Simulation summary

* TiAl3-type Pd3In [I4/mmm]: optB88-vdW near-Fermi-level density of states (DOS, window half-width ≈ 0.2 eV) 0.413 states/eV per atom, average electron speed at the Fermi level 6.370 10⁵ m/s
* Ru2CuAl3 [Cmmm]: SevenNet-l3i5 (machine-learned potential) heat of formation -0.64 eV atom⁻¹
* ZrCoZn [Imma]: PET-OMat-S (machine-learned potential) volume 15.1 Å³ per atom
* Ru3Ga [Fm-3m]: DFT (r2SCAN) (remark: without LO-TO splitting) ω_max(Γ) 208 1/cm
* V3W5 [Im-3m]: DFT (r2SCAN) volume 14.8 Å³ per atom
* CaZrCo2 [P4/mmm]: PBEsol+SOC near-Fermi-level density of states (DOS, window half-width ≈ 0.2 eV) 0.674 states/eV per atom, largest single-site spin moment (m_max) 0.474 μB, largest magnitude of the atomic orbital moment μL 0.026 μB
* TiRh2In [Fm-3m]: r²SCAN+SOC near-Fermi-level density of states (DOS, window half-width ≈ 0.2 eV) 0.852 states/eV per atom, average electron speed at the Fermi level 2.658 10⁵ m/s
* In5N2PSb2 [Cm]: SevenNet-l3i5 (machine-learned potential) polycrystalline shear wave velocity 1.691 km/s, θD from the mean sound velocity 195.4 K
* NbZn2Al [P4/mmm]: hybrid DFT (HSE06) near-Fermi-level density of states (DOS, window half-width ≈ 0.2 eV) 0.181 states/eV per atom, average electron speed at the Fermi level 8.525 10⁵ m/s, G_VRH 91.83 GPa, E_Hill 223.4 GPa, elastic constant C11 247.3 GPa, elastic constant C12 75.56 GPa
* Sc2GeSb2Te7 [P-3m1], under biaxial strain of +2% in the (0001) plane: rVV10 min. optical phonon freq. at Γ (imag. as negative) -25.02 1/cm
* MoPt2Se4Te2 [P-3m1]: DFT-PBEsol near-Fermi-level density of states (DOS, window half-width ≈ 0.2 eV) 0.494 states/eV per atom, largest single-site spin moment (m_max) 0.000 μB
* Ba4Te3S [Pm-3m]: HSE12 calculated energy band gap 2.69 eV